- B-O bond of BF2-OSi(OH)3 (model cluster of borosilicate glass) cleaved in water by two HF units, explicit solvation by 3 extra waters, 1 molar etchant in preassociated form, associative channel: ωB97M-V/SMD//B3LYP-D4 (remark: this method missed its lab check; rough, as its top isn't a saddle) gas-phase electronic contribution to ΔG‡ at 25 °C 111.3 kJ mol⁻¹, solvation contribution to the Gibbs free energy of activation (implicit solvent, 25 °C) -19.2 kJ mol⁻¹, ZPE contribution to ΔG‡ at 25 °C -7.2 kJ mol⁻¹, thermal enthalpy correction to ΔG‡ (excluding ZPE) at 25 °C 5.3 kJ mol⁻¹, contribution of the entropy of activation to ΔG‡ at 25 °C (−TΔS‡) -13.4 kJ mol⁻¹
- aqueous-phase reaction of OH⁻ with Ge(GeH3)2F-GeH3 (Ge cluster model) that breaks the Ge-Ge bond, 3 additional explicit water molecules, 1 M etchant, associative mechanism: ωB97M-V/SMD//B3LYP-D4 (remark: this method missed its lab check; ωB97M-V's barriers for Ge and SiGe are far above those from measured etch rates) gas-phase electronic contribution to ΔG‡ at 25 °C 81.3 kJ mol⁻¹, solvation contribution to the Gibbs free energy of activation (implicit solvent, 25 °C) 21.0 kJ mol⁻¹, ZPE contribution to ΔG‡ at 25 °C -12.8 kJ mol⁻¹, thermal enthalpy correction to ΔG‡ (excluding ZPE) at 25 °C -4.4 kJ mol⁻¹, contribution of the entropy of activation to ΔG‡ at 25 °C (−TΔS‡) 8.7 kJ mol⁻¹
- Si–C bond cleavage by aqueous HF2⁻ in the low-k organosilicate cluster model Si(OH)3-CH3, associative path, 1 extra explicit water, 1 M etchant: ωB97M-V/SMD//B3LYP-D4 (remark: this method missed its lab check; B3LYP-D4 and ωB97M-V disagree, so the saddle may be misplaced; with so few waters the barrier may be far off) gas-phase electronic contribution to ΔG‡ at 25 °C 33.9 kJ mol⁻¹, solvation contribution to the Gibbs free energy of activation (implicit solvent, 25 °C) 59.2 kJ mol⁻¹, ZPE contribution to ΔG‡ at 25 °C 4.2 kJ mol⁻¹, thermal enthalpy correction to ΔG‡ (excluding ZPE) at 25 °C -0.6 kJ mol⁻¹, contribution of the entropy of activation to ΔG‡ at 25 °C (−TΔS‡) 50.8 kJ mol⁻¹
- aqueous cleavage of the Si-O bond of Si(OH)2-O in the ring Si(OH)2O(SiH2O)2 (a cluster model of strained SiO2) by HF2⁻ with NH4⁺, explicit solvation by 3 extra waters, 1 molar etchant in preassociated form, associative channel: ωB97M-V/SMD//B3LYP-D4 (remark: this method missed its lab check) gas-phase electronic contribution to ΔG‡ at 25 °C -21.9 kJ mol⁻¹, solvation contribution to the Gibbs free energy of activation (implicit solvent, 25 °C) 4.5 kJ mol⁻¹, ZPE contribution to ΔG‡ at 25 °C 12.9 kJ mol⁻¹, thermal enthalpy correction to ΔG‡ (excluding ZPE) at 25 °C -4.8 kJ mol⁻¹, contribution of the entropy of activation to ΔG‡ at 25 °C (−TΔS‡) 64.1 kJ mol⁻¹
- SiH(SiH3)F-SiH3 + OH⁻ + N(CH3)4⁺ (aqueous Si–Si cleavage, Si cluster model), explicit solvation by 3 extra waters, 1 molar etchant in preassociated form, associative channel: ωB97M-V/SMD//B3LYP-D4 (remark: this method missed its lab check) gas-phase electronic contribution to ΔG‡ at 25 °C 15.1 kJ mol⁻¹, solvation contribution to the Gibbs free energy of activation (implicit solvent, 25 °C) 18.4 kJ mol⁻¹, ZPE contribution to ΔG‡ at 25 °C -4.9 kJ mol⁻¹, thermal enthalpy correction to ΔG‡ (excluding ZPE) at 25 °C -1.6 kJ mol⁻¹, contribution of the entropy of activation to ΔG‡ at 25 °C (−TΔS‡) 3.6 kJ mol⁻¹
- the aqueous oxidation of the Si-Ge bond of SiH2(GeH3)-GeH3 (a cluster model of SiGe) by H2O2, 2 further explicit waters, etchant at 1 mol/L, multistep oxidation: ωB97M-V/SMD//B3LYP-D4 (remark: this method missed its lab check; ωB97M-V's barriers for Ge and SiGe are far above those from measured etch rates) gas-phase electronic contribution to ΔG‡ at 25 °C 139.7 kJ mol⁻¹, solvation contribution to the Gibbs free energy of activation (implicit solvent, 25 °C) -47.4 kJ mol⁻¹, ZPE contribution to ΔG‡ at 25 °C -8.4 kJ mol⁻¹, thermal enthalpy correction to ΔG‡ (excluding ZPE) at 25 °C 1.3 kJ mol⁻¹, contribution of the entropy of activation to ΔG‡ at 25 °C (−TΔS‡) 44.8 kJ mol⁻¹
- aqueous hydrolytic cleavage of the Si–Si bond of SiF3–SiF3 by water, a molecular cluster model of silicon, pure water, 3 explicit water molecules added, via the associative pathway: ωB97M-V/SMD//B3LYP-D4 (remark: this method missed its lab check) gas-phase electronic contribution to ΔG‡ at 25 °C 42.5 kJ mol⁻¹, solvation contribution to the Gibbs free energy of activation (implicit solvent, 25 °C) 14.5 kJ mol⁻¹, ZPE contribution to ΔG‡ at 25 °C -5.4 kJ mol⁻¹, thermal enthalpy correction to ΔG‡ (excluding ZPE) at 25 °C -0.5 kJ mol⁻¹, contribution of the entropy of activation to ΔG‡ at 25 °C (−TΔS‡) -1.5 kJ mol⁻¹
- breaking of the In-O bond by HCl(aq) in indium silicate modeled as the cluster In(OH)2(H2O)-OSi(OH)3, explicit solvation by 3 extra waters, 1 molar etchant in preassociated form, bond from metal to entering group formed first: ωB97M-V/SMD//B3LYP-D4 (remark: this method missed its lab check; the metal has fewer neighbors than in many solids, so may react far more easily than its film; the metal may hold too few waters; ωB97M-V's barriers on metals are below measured ones; forms with a further bridge, which can be much lower, were left out) gas-phase electronic contribution to ΔG‡ at 25 °C 0.5 kJ mol⁻¹, solvation contribution to the Gibbs free energy of activation (implicit solvent, 25 °C) 31.3 kJ mol⁻¹, ZPE contribution to ΔG‡ at 25 °C -3.3 kJ mol⁻¹, thermal enthalpy correction to ΔG‡ (excluding ZPE) at 25 °C -3.4 kJ mol⁻¹, contribution of the entropy of activation to ΔG‡ at 25 °C (−TΔS‡) 6.4 kJ mol⁻¹
- Al–O bond cleavage in AlF2(H2O)-OAl(OH)2(H2O) (a cluster model of Al2O3) by HCl in aqueous solution, explicit solvation by 3 extra waters, 1 molar etchant in preassociated form, bond from metal to entering group formed first: ωB97M-V/SMD//B3LYP-D4 (remark: this method missed its lab check; the metal has fewer neighbors than in many solids, so may react far more easily than its film; the metal may hold too few waters; ωB97M-V's barriers on metals are below measured ones; forms with a further bridge, which can be much lower, were left out) gas-phase electronic contribution to ΔG‡ at 25 °C 33.7 kJ mol⁻¹, solvation contribution to the Gibbs free energy of activation (implicit solvent, 25 °C) 36.3 kJ mol⁻¹, ZPE contribution to ΔG‡ at 25 °C -6.3 kJ mol⁻¹, thermal enthalpy correction to ΔG‡ (excluding ZPE) at 25 °C -0.4 kJ mol⁻¹, contribution of the entropy of activation to ΔG‡ at 25 °C (−TΔS‡) -1.0 kJ mol⁻¹
- Si(OSiH3)(OH)2–OSiH3 + H2O (aqueous Si–O cleavage, SiO2 cluster model), without additional explicit water molecules, etchant 1 mol L⁻¹, associative route: ωB97M-V/SMD//B3LYP-D4 (remark: this method missed its lab check) gas-phase electronic contribution to ΔG‡ at 25 °C 95.1 kJ mol⁻¹, solvation contribution to the Gibbs free energy of activation (implicit solvent, 25 °C) 13.6 kJ mol⁻¹, ZPE contribution to ΔG‡ at 25 °C 3.2 kJ mol⁻¹, thermal enthalpy correction to ΔG‡ (excluding ZPE) at 25 °C -5.8 kJ mol⁻¹, contribution of the entropy of activation to ΔG‡ at 25 °C (−TΔS‡) 37.1 kJ mol⁻¹
- In–N bond cleavage in InCl2(H2O)-NHIn(OH)2(H2O) (a cluster model of InN) by HF in aqueous solution, plus 3 explicit H2O, etchant conc. 1 M, route beginning with attachment of the incoming group to the metal: ωB97M-V/SMD//B3LYP-D4 (remark: this method missed its lab check; the metal has fewer neighbors than in many solids, so may react far more easily than its film; the metal may hold too few waters; ωB97M-V's barriers on metals are below measured ones; forms with a further bridge, which can be much lower, were left out) gas-phase electronic contribution to ΔG‡ at 25 °C 82.8 kJ mol⁻¹, solvation contribution to the Gibbs free energy of activation (implicit solvent, 25 °C) -8.4 kJ mol⁻¹, ZPE contribution to ΔG‡ at 25 °C -11.6 kJ mol⁻¹, thermal enthalpy correction to ΔG‡ (excluding ZPE) at 25 °C 3.7 kJ mol⁻¹, contribution of the entropy of activation to ΔG‡ at 25 °C (−TΔS‡) -9.6 kJ mol⁻¹
- aqueous cleavage of the Si-O bond of Si(OH)2F-OH by two HF, explicit solvation by 3 extra waters, 1 molar etchant in preassociated form, associative channel: ωB97M-V/SMD//B3LYP-D4 (remark: this method missed its lab check) gas-phase electronic contribution to ΔG‡ at 25 °C 4.8 kJ mol⁻¹, solvation contribution to the Gibbs free energy of activation (implicit solvent, 25 °C) -14.0 kJ mol⁻¹, ZPE contribution to ΔG‡ at 25 °C 3.9 kJ mol⁻¹, thermal enthalpy correction to ΔG‡ (excluding ZPE) at 25 °C -0.6 kJ mol⁻¹, contribution of the entropy of activation to ΔG‡ at 25 °C (−TΔS‡) 50.6 kJ mol⁻¹
- aqueous Si-Ge scission with F⁻ as the etching species (Si(OH)3-Ge(GeH3)3 cluster for SiGe), 3 additional explicit water molecules, 1 M etchant, associative mechanism: ωB97M-V/SMD//B3LYP-D4 (remark: this method missed its lab check; ωB97M-V's barriers for Ge and SiGe are far above those from measured etch rates) gas-phase electronic contribution to ΔG‡ at 25 °C -138.6 kJ mol⁻¹, solvation contribution to the Gibbs free energy of activation (implicit solvent, 25 °C) 93.6 kJ mol⁻¹, ZPE contribution to ΔG‡ at 25 °C 17.3 kJ mol⁻¹, thermal enthalpy correction to ΔG‡ (excluding ZPE) at 25 °C -5.9 kJ mol⁻¹, contribution of the entropy of activation to ΔG‡ at 25 °C (−TΔS‡) 71.7 kJ mol⁻¹
- the aqueous cleavage of the Ge-O bond of GeH3-OH by water, 3 further explicit waters, in pure water, associative path: ωB97M-V/SMD//B3LYP-D4 (remark: this method missed its lab check) gas-phase electronic contribution to ΔG‡ at 25 °C 77.0 kJ mol⁻¹, solvation contribution to the Gibbs free energy of activation (implicit solvent, 25 °C) -12.2 kJ mol⁻¹, ZPE contribution to ΔG‡ at 25 °C -5.2 kJ mol⁻¹, thermal enthalpy correction to ΔG‡ (excluding ZPE) at 25 °C -2.8 kJ mol⁻¹, contribution of the entropy of activation to ΔG‡ at 25 °C (−TΔS‡) 42.9 kJ mol⁻¹
- the aqueous cleavage of the Si-Br bond of Si(SiH3)3-Br (a cluster model of silicon after a halogen's etch) by acid hydrolysis with H3O⁺, 6 further explicit waters, etchant at 1 mol/L, associative path: ωB97M-V/SMD//B3LYP-D4 (remark: this method missed its lab check; probably too high, as the hydronium must stay beside the bond) gas-phase electronic contribution to ΔG‡ at 25 °C 139.1 kJ mol⁻¹, solvation contribution to the Gibbs free energy of activation (implicit solvent, 25 °C) -167.1 kJ mol⁻¹, ZPE contribution to ΔG‡ at 25 °C 5.4 kJ mol⁻¹, thermal enthalpy correction to ΔG‡ (excluding ZPE) at 25 °C -3.3 kJ mol⁻¹, contribution of the entropy of activation to ΔG‡ at 25 °C (−TΔS‡) 62.5 kJ mol⁻¹
- HO2⁻-mediated oxidation of the Si-Si bond of Si(OH)3-Si(OH)3 (cluster model for Si) in water, extra explicit H2O: 3, etchant: 1 mol/L, reaction type: multistep oxidation: ωB97M-V/SMD//B3LYP-D4 (remark: this method missed its lab check) gas-phase electronic contribution to ΔG‡ at 25 °C 34.9 kJ mol⁻¹, solvation contribution to the Gibbs free energy of activation (implicit solvent, 25 °C) -0.2 kJ mol⁻¹, ZPE contribution to ΔG‡ at 25 °C -7.9 kJ mol⁻¹, thermal enthalpy correction to ΔG‡ (excluding ZPE) at 25 °C 2.2 kJ mol⁻¹, contribution of the entropy of activation to ΔG‡ at 25 °C (−TΔS‡) -3.7 kJ mol⁻¹
- the aqueous cleavage of the Si-H bond of Si(SiH3)3-H (a cluster model of silicon) by OH⁻, 2 further explicit waters, etchant at 1 mol/L, associative path: ωB97M-V/SMD//B3LYP-D4 (remark: this method missed its lab check) gas-phase electronic contribution to ΔG‡ at 25 °C -84.6 kJ mol⁻¹, solvation contribution to the Gibbs free energy of activation (implicit solvent, 25 °C) 97.9 kJ mol⁻¹, ZPE contribution to ΔG‡ at 25 °C 1.5 kJ mol⁻¹, thermal enthalpy correction to ΔG‡ (excluding ZPE) at 25 °C -0.6 kJ mol⁻¹, contribution of the entropy of activation to ΔG‡ at 25 °C (−TΔS‡) 50.4 kJ mol⁻¹
- Ti(OH)3–OTi(OH)3 + H2O (aqueous Ti–O cleavage, TiO2 cluster model), no extra explicit waters, [etchant] = 1 mol/L, by hydrolysis: ωB97M-V/SMD//B3LYP-D4 (remark: this method missed its lab check; the metal has fewer neighbors than in many solids, so may react far more easily than its film; the metal may hold too few waters; ωB97M-V's barriers on metals are below measured ones; forms with a further bridge, which can be much lower, were left out) gas-phase electronic contribution to ΔG‡ at 25 °C -7.0 kJ mol⁻¹, solvation contribution to the Gibbs free energy of activation (implicit solvent, 25 °C) 17.0 kJ mol⁻¹, ZPE contribution to ΔG‡ at 25 °C 7.1 kJ mol⁻¹, thermal enthalpy correction to ΔG‡ (excluding ZPE) at 25 °C -4.1 kJ mol⁻¹, contribution of the entropy of activation to ΔG‡ at 25 °C (−TΔS‡) 32.7 kJ mol⁻¹
- the aqueous cleavage of the Ge-N bond of GeF3-NH2 (a cluster model of the oxidised surface of a nitride of Ge) by OH⁻, 3 further explicit waters, etchant at 1 mol/L, associative path: ωB97M-V/SMD//B3LYP-D4 (remark: this method missed its lab check) gas-phase electronic contribution to ΔG‡ at 25 °C 30.8 kJ mol⁻¹, solvation contribution to the Gibbs free energy of activation (implicit solvent, 25 °C) 25.2 kJ mol⁻¹, ZPE contribution to ΔG‡ at 25 °C -7.7 kJ mol⁻¹, thermal enthalpy correction to ΔG‡ (excluding ZPE) at 25 °C 1.9 kJ mol⁻¹, contribution of the entropy of activation to ΔG‡ at 25 °C (−TΔS‡) -4.6 kJ mol⁻¹
- H3PO4-mediated hydrolytic cleavage of the Ge–H bond of GeH3-H in water, direct reaction in 1 M etchant without forming an adduct, 3 extra explicit solvent waters: ωB97M-V/SMD//B3LYP-D4 (remark: this method missed its lab check; ωB97M-V's barriers for Ge and SiGe are far above those from measured etch rates) gas-phase electronic contribution to ΔG‡ at 25 °C 250.2 kJ mol⁻¹, solvation contribution to the Gibbs free energy of activation (implicit solvent, 25 °C) -137.2 kJ mol⁻¹, ZPE contribution to ΔG‡ at 25 °C 5.5 kJ mol⁻¹, thermal enthalpy correction to ΔG‡ (excluding ZPE) at 25 °C 0.1 kJ mol⁻¹, contribution of the entropy of activation to ΔG‡ at 25 °C (−TΔS‡) 41.5 kJ mol⁻¹
- Si nitride Si-N scission by H3PO4 (SiF3-NHSiH3 cluster, aqueous phase), associative path, 1 extra explicit water, 1 M etchant: ωB97M-V/SMD//B3LYP-D4 (remark: this method missed its lab check; ωB97M-V's Si-N barriers are far below those from measured etch rates) gas-phase electronic contribution to ΔG‡ at 25 °C 35.8 kJ mol⁻¹, solvation contribution to the Gibbs free energy of activation (implicit solvent, 25 °C) 31.6 kJ mol⁻¹, ZPE contribution to ΔG‡ at 25 °C -12.5 kJ mol⁻¹, thermal enthalpy correction to ΔG‡ (excluding ZPE) at 25 °C 2.3 kJ mol⁻¹, contribution of the entropy of activation to ΔG‡ at 25 °C (−TΔS‡) -6.7 kJ mol⁻¹
- aqueous cleavage of the Si-H bond of Si(OSiH3)(SiH3)2-H (a cluster model of silicon's native oxide) by acid hydrolysis with H3O⁺, direct reaction in 1 M etchant without forming an adduct, 3 extra explicit solvent waters: ωB97M-V/SMD//B3LYP-D4 (remark: this method missed its lab check; a structure keeps a stray imaginary mode; probably too high, as the hydronium must stay beside the bond) gas-phase electronic contribution to ΔG‡ at 25 °C 45.5 kJ mol⁻¹, solvation contribution to the Gibbs free energy of activation (implicit solvent, 25 °C) 24.8 kJ mol⁻¹, ZPE contribution to ΔG‡ at 25 °C -0.4 kJ mol⁻¹, thermal enthalpy correction to ΔG‡ (excluding ZPE) at 25 °C -3.2 kJ mol⁻¹, contribution of the entropy of activation to ΔG‡ at 25 °C (−TΔS‡) 61.8 kJ mol⁻¹
- aqueous cleavage of the Sn-O bond of Sn(CH3)(OH)2-OSn(OH)2CH3 (a cluster model of a tin-oxo resist) by oxalic acid, plus 3 explicit H2O, etchant conc. 1 M, route beginning with attachment of the incoming group to the metal: ωB97M-V/SMD//B3LYP-D4 (remark: this method missed its lab check; the metal has fewer neighbors than in many solids, so may react far more easily than its film; the metal may hold too few waters; ωB97M-V's barriers on metals are below measured ones; forms with a further bridge, which can be much lower, were left out) gas-phase electronic contribution to ΔG‡ at 25 °C -23.3 kJ mol⁻¹, solvation contribution to the Gibbs free energy of activation (implicit solvent, 25 °C) 59.0 kJ mol⁻¹, ZPE contribution to ΔG‡ at 25 °C -2.7 kJ mol⁻¹, thermal enthalpy correction to ΔG‡ (excluding ZPE) at 25 °C 0.4 kJ mol⁻¹, contribution of the entropy of activation to ΔG‡ at 25 °C (−TΔS‡) -1.9 kJ mol⁻¹
- aq. HO2⁻ oxidation of Si(SiH3)(OH)2-SiH3 (Si-Si bond, Si cluster model), extra explicit H2O: 4, etchant: 1 mol/L, reaction type: multistep oxidation: ωB97M-V/SMD//B3LYP-D4 (remark: this method missed its lab check) gas-phase electronic contribution to ΔG‡ at 25 °C 13.7 kJ mol⁻¹, solvation contribution to the Gibbs free energy of activation (implicit solvent, 25 °C) 5.3 kJ mol⁻¹, ZPE contribution to ΔG‡ at 25 °C 3.4 kJ mol⁻¹, thermal enthalpy correction to ΔG‡ (excluding ZPE) at 25 °C -3.6 kJ mol⁻¹, contribution of the entropy of activation to ΔG‡ at 25 °C (−TΔS‡) 9.5 kJ mol⁻¹
- the aqueous cleavage of the Si-O bond of Si(NH2)(OH)2-OSiH3 (a cluster model of silicon oxynitride) by two HF, 3 further explicit waters, etchant at 1 mol/L, its parts already together, associative path: ωB97M-V/SMD//B3LYP-D4 (remark: this method missed its lab check; probably overstates the barrier, as another protonated group would leave first) gas-phase electronic contribution to ΔG‡ at 25 °C 83.1 kJ mol⁻¹, solvation contribution to the Gibbs free energy of activation (implicit solvent, 25 °C) -32.9 kJ mol⁻¹, ZPE contribution to ΔG‡ at 25 °C -8.8 kJ mol⁻¹, thermal enthalpy correction to ΔG‡ (excluding ZPE) at 25 °C 0.7 kJ mol⁻¹, contribution of the entropy of activation to ΔG‡ at 25 °C (−TΔS‡) -1.1 kJ mol⁻¹
- Hf-O bond cleavage of the Hf silicate cluster model HfF3-OSi(OH)3 by acid hydrolysis with H3O⁺ in water, reactants plus 3 explicit H2O, etchant conc. 1 M, hydrolysis route: ωB97M-V/SMD//B3LYP-D4 (remark: this method missed its lab check; B3LYP-D4 and ωB97M-V disagree, so the saddle may be misplaced; the metal has fewer neighbors than in many solids, so may react far more easily than its film; the metal may hold too few waters; ωB97M-V's barriers on metals are below measured ones; forms with a further bridge, which can be much lower, were left out) gas-phase electronic contribution to ΔG‡ at 25 °C -20.8 kJ mol⁻¹, solvation contribution to the Gibbs free energy of activation (implicit solvent, 25 °C) 26.6 kJ mol⁻¹, thermal enthalpy correction to ΔG‡ (excluding ZPE) at 25 °C -1.2 kJ mol⁻¹, contribution of the entropy of activation to ΔG‡ at 25 °C (−TΔS‡) 4.5 kJ mol⁻¹
- the aqueous cleavage of the Si-N bond of SiF3-NH2 (a cluster model of silicon nitride) by F⁻, 3 further explicit waters, etchant at 1 mol/L, associative path: ωB97M-V/SMD//B3LYP-D4 (remark: this method missed its lab check; ωB97M-V's Si-N barriers are far below those from measured etch rates) gas-phase electronic contribution to ΔG‡ at 25 °C 34.1 kJ mol⁻¹, solvation contribution to the Gibbs free energy of activation (implicit solvent, 25 °C) -2.4 kJ mol⁻¹, ZPE contribution to ΔG‡ at 25 °C 0.4 kJ mol⁻¹, thermal enthalpy correction to ΔG‡ (excluding ZPE) at 25 °C -3.0 kJ mol⁻¹, contribution of the entropy of activation to ΔG‡ at 25 °C (−TΔS‡) 9.0 kJ mol⁻¹
- Mo–O bond cleavage in MoO2(OH)-OMoO2OH (a cluster model of MoO3) by HF in aqueous solution, 1 additional explicit water molecule(s), 1 M etchant, pathway starting with coordination of the new group to the metal: ωB97M-V/SMD//B3LYP-D4 (remark: this method missed its lab check; a lower path may exist; rough, as its top isn't a saddle; the metal has fewer neighbors than in many solids, so may react far more easily than its film; the metal may hold too few waters; ωB97M-V's barriers on metals are below measured ones; forms with a further bridge, which can be much lower, were left out) gas-phase electronic contribution to ΔG‡ at 25 °C 59.3 kJ mol⁻¹, solvation contribution to the Gibbs free energy of activation (implicit solvent, 25 °C) -3.5 kJ mol⁻¹, ZPE contribution to ΔG‡ at 25 °C -7.6 kJ mol⁻¹, thermal enthalpy correction to ΔG‡ (excluding ZPE) at 25 °C -1.3 kJ mol⁻¹, contribution of the entropy of activation to ΔG‡ at 25 °C (−TΔS‡) 0.7 kJ mol⁻¹
- neutral aqueous hydrolysis of Si(OH)3-F at the Si–F bond, without additional explicit water molecules, etchant 1 mol L⁻¹, associative route: ωB97M-V/SMD//B3LYP-D4 (remark: this method missed its lab check) gas-phase electronic contribution to ΔG‡ at 25 °C 97.1 kJ mol⁻¹, solvation contribution to the Gibbs free energy of activation (implicit solvent, 25 °C) -5.3 kJ mol⁻¹, ZPE contribution to ΔG‡ at 25 °C 10.3 kJ mol⁻¹, thermal enthalpy correction to ΔG‡ (excluding ZPE) at 25 °C -5.3 kJ mol⁻¹, contribution of the entropy of activation to ΔG‡ at 25 °C (−TΔS‡) 33.1 kJ mol⁻¹
- breaking of the W-O bond in a cluster model of WO3, WO2(OH)-OWO2OH, on reaction with OH⁻ in the aqueous phase, etchant 1 mol dm⁻³, 1 additional explicit solvent water, hydrolytic cleavage: ωB97M-V/SMD//B3LYP-D4 (remark: this method missed its lab check; the metal has fewer neighbors than in many solids, so may react far more easily than its film; the metal may hold too few waters; with so few waters the barrier may be far off; ωB97M-V's barriers on metals are below measured ones; forms with a further bridge, which can be much lower, were left out) gas-phase electronic contribution to ΔG‡ at 25 °C -21.7 kJ mol⁻¹, solvation contribution to the Gibbs free energy of activation (implicit solvent, 25 °C) 60.4 kJ mol⁻¹, ZPE contribution to ΔG‡ at 25 °C -8.2 kJ mol⁻¹, thermal enthalpy correction to ΔG‡ (excluding ZPE) at 25 °C -2.6 kJ mol⁻¹, contribution of the entropy of activation to ΔG‡ at 25 °C (−TΔS‡) 3.2 kJ mol⁻¹
- Al–N bond cleavage in Al(NH2)2(NH3)-NHAl(NH2)2(NH3) (a cluster model of AlN) by HCl in aqueous solution, extra explicit H2O: 3, etchant: 1 mol/L, preassociated, pathway: direct, no adduct: ωB97M-V/SMD//B3LYP-D4 (remark: this method missed its lab check; the metal has fewer neighbors than in many solids, so may react far more easily than its film; the metal may hold too few waters; ωB97M-V's barriers on metals are below measured ones; forms with a further bridge, which can be much lower, were left out) gas-phase electronic contribution to ΔG‡ at 25 °C 122.2 kJ mol⁻¹, solvation contribution to the Gibbs free energy of activation (implicit solvent, 25 °C) -9.1 kJ mol⁻¹, ZPE contribution to ΔG‡ at 25 °C -9.5 kJ mol⁻¹, thermal enthalpy correction to ΔG‡ (excluding ZPE) at 25 °C 1.3 kJ mol⁻¹, contribution of the entropy of activation to ΔG‡ at 25 °C (−TΔS‡) -3.8 kJ mol⁻¹
- aqueous In–As oxidation reaction between H2O2 and the In(OH)2(H2O)–AsH2 molecular cluster model of InAs, extra explicit H2O: 4, etchant: 1 mol/L, reaction type: multistep oxidation: ωB97M-V/SMD//B3LYP-D4 (remark: this method missed its lab check; B3LYP-D4 and ωB97M-V disagree, so the saddle may be misplaced; probably too high, as this functional overestimates saddles with a long O-O bond; the metal has fewer neighbors than in many solids, so may react far more easily than its film; the metal may hold too few waters; ωB97M-V's barriers on metals are below measured ones) gas-phase electronic contribution to ΔG‡ at 25 °C 152.5 kJ mol⁻¹, solvation contribution to the Gibbs free energy of activation (implicit solvent, 25 °C) -15.7 kJ mol⁻¹, ZPE contribution to ΔG‡ at 25 °C -10.7 kJ mol⁻¹, thermal enthalpy correction to ΔG‡ (excluding ZPE) at 25 °C 2.6 kJ mol⁻¹, contribution of the entropy of activation to ΔG‡ at 25 °C (−TΔS‡) -5.0 kJ mol⁻¹